Calculated properties

Formula & Space group & Method & Formation energy referenced to the P21/m phases of HfSe3 and ZrSe3 [meV per atom] \\
\hline
monoclinic Hf3Se12Zr & Cm, monoclinic & r2SCAN+rVV10 & 0.064 \\